DFT-PBEsol predicts that a (110) slab of tetragonal Al2NiMn (P4/mmm, #123) (film 5.9 angstroms in thickness) has a computed band gap of 0.0 eV.

PET-MAD-S 1.6 (machine-learned potential) predicts that a (110) slab of tetragonal SrC2 (film 11.6 angstroms in thickness) has a surface energy of 0.4 J/m².

DFT (r2SCAN) gives tetragonal GaCdScC2 (P-4m2, #115) a highest zone-centre vibration of the computed cell of 588.3 cm⁻¹.

DFT-PBEsol predicts that orthorhombic InScYN3 (Imm2, #44) has a lattice constant a of 3.310 Å, a lattice constant b of 4.694 Å and a lattice constant c of 9.823 Å.

DFT-PBE predicts that the (110) surface of zinc-blende ZnSe (F-43m) (9.8 Å film) has an ionization potential of 5.5 eV. In the lab, it shows an ionisation energy of 6.82 eV ((110) face, photothreshold).

DFT (r2SCAN) predicts that monoclinic ordered Zr0.5Ti0.5Cl4 (P2, #3) (remark: doubtful: it includes the strain energy of another functional's geometry) has an energy of mixing from TiCl4 and ZrCl4 in the P2/c structure of 1.899 meV/atom.

DFT-PBEsol predicts that CdHgTe2 (Cm) has a computed band gap of 0.0 eV.

DFT-PBE gives LiMgPdSn-type CoFeVSi a lattice constant a of 5.649 Å, a density of 7.140 g/cm³, a mean distance to the nearest neighbour of 2.446 Å and a mean distance from V to its 8 nearest neighbours of 2.446 Å.

DFT (r2SCAN) predicts that In-site Pb (next to 3 As and 1 Sb) in trigonal In3AsSb2 (P3m1, #156) (dopant: Pb, 16.7%) has a density of states within about 0.4 eV of the Fermi level of 0.147 states/eV per atom.

DFT-PBE predicts that a (010) slab of orthorhombic ordered Ta0.5Nb0.5Bi (Imm2, #44) (film 7.8 angstroms in thickness) has a surface energy of 0.3 J/m².

DFT (LDA) gives a (0001) slab of ilmenite-type SnMgO3 (film 18.6 angstroms in thickness) an ionization potential of 6.3 eV.

DFT-PBEsol predicts that monoclinic ordered Ga0.5AlIn0.5O3 (Pm, #6) has a mean electron mass of 0.27 electron masses.

DFT (r2SCAN) gives Sc3AlN4 (R-3m) a computed widest gap near the Fermi level of 0.616 eV and a computed gap between filled and empty levels of 0.616 eV.

PET-OMat-S+D3(BJ) (machine-learned potential) predicts that a neutral In-on-Ga antisite (next to 1 Ga and 3 Se) in triclinic ordered In0.5Ga0.5Se0.75Te0.25 (P1, #1) (+1% biaxial strain in the (100) plane of the ordered structure, 32-atom supercell, referenced to the pure elements) has a defect formation energy of 0.0 eV.

HSE06@PBE predicts that trigonal ordered Cd0.125Hg0.125Zn0.75S (P3m1, #156) has a computed widest gap near the Fermi level of 1.841 eV and a computed gap between filled and empty levels of 1.841 eV.

DFT (LDA) predicts that a 2D sheet of monoclinic MoSSe (Cm, #8) (2 layers thick) (remark: doubtful) has an electron affinity of 4.3 eV.

MACE-MPA-0 (machine-learned potential) gives neutral interstitial H in α-cristobalite SiO2 (24-atom host supercell, O-rich regime) a defect formation energy of 2.4 eV.

HSE06@PBE predicts that a (11-20) slab of rhombohedral YKF4 (R-3m, #166) (film 4.0 angstroms in thickness) has an ionization potential of 9.6 eV.

DFT (r2SCAN) gives tetragonal ordered Hf0.5Zr0.5GeO4 (I-4, #82) a bulk modulus of 233 GPa.

MACE-MPA-0+D3(BJ) (machine-learned potential) gives a neutral Ga-on-In antisite in hexagonal ordered In0.5Ga0.5Se (P6_3mc, #186) (32-atom cell, μ_i = μ_i(pure element)) a defect formation energy of -0.2 eV.

PET-MAD-S 1.6 (machine-learned potential) predicts that In3GaP2Sb2 (Fmm2) has a shear modulus (Hill average) of 27.23 GPa, a Young's modulus (Hill average) of 69.99 GPa, a highest zone-centre vibration of the computed cell of 304.4 cm⁻¹, an energy of mixing from In2PSb and Ga2PSb in the P-4m2 structure of 8.377 meV/atom, a Poisson's ratio (Hill average) of 0.285 and a Vickers hardness (empirical estimate) of 4.112 GPa.

DFT-PBEsol gives the neutral Ge vacancy in orthorhombic WGeSi (Cmmm, #65) (supercell of 36 atoms) a mean outward shift of the defect site's first shell of neighbours of -0.063 Å and a largest shift of a host atom of 0.247 Å.

DFT-PBE gives the (110) surface of MnNiAs (F-43m) (10.0 Å film) a work function of 4.4 eV.

DFT (LDA) gives a (110) slab of tetragonal Zn2CuMn (P4/mmm, #123) (film 3.8 angstroms in thickness) (remark: doubtful: it includes the strain energy of another functional's geometry) a surface energy of 2.3 J/m².

PET-OMAD-S (machine-learned potential) gives a (11-20) slab of trigonal ordered Ga0.5Al0.5P0.5As0.5 (P3m1, #156) (film 5.9 angstroms in thickness) a surface energy of 0.8 J/m².

DFT-PBE gives the (11-20) surface of MgRuN2 (R3m) (6.5 Å film) a mean distance to the nearest neighbour of 1.900 Å, a distance between the film's outermost nuclei of 5.246 Å and a shortest distance between two atoms of 1.753 Å.

DFT (LDA) predicts that S-site P in trigonal MoTaSSe3 (P3m1, #156) (1-in-4 replacement) has a density of states within about 0.4 eV of the Fermi level of 0.372 states/eV per atom.

PBE+D3(BJ) gives Ti-site Bi in monoclinic SnTiS4 (P2/m, #10) (1-in-4 replacement) a lattice constant a of 5.611 Å, a lattice constant b of 3.599 Å, a lattice constant c of 6.322 Å, a mean distance from the doped site to its 6 nearest neighbours of 2.723 Å and a change in volume per atom of 3.907 %.

PET-OMat-S (machine-learned potential) predicts that the neutral Si vacancy in willemite-II Si3N4 (28-atom host supercell, Si-rich regime) has a defect formation energy of 10.1 eV.

PET-MAD-S 1.6 (machine-learned potential) gives a (001) slab of tetragonal WGe2 (I4/mmm, #139) (film 16.4 angstroms in thickness) a surface energy of 1.3 J/m².

WC gives a neutral N-on-As antisite in trigonal AlGa3N3As (P3m1, #156) (supercell of 32 atoms) a density of states within about 0.4 eV of the Fermi level of 0.096 states/eV per atom.

DFT (r2SCAN) predicts that a (100) slab of monoclinic AlGaInN3 (P2_1, #4) (film 9.8 angstroms in thickness) has a mean distance to the nearest neighbour of 1.905 Å, a distance between the film's outermost nuclei of 8.245 Å and a shortest distance between two atoms of 1.789 Å.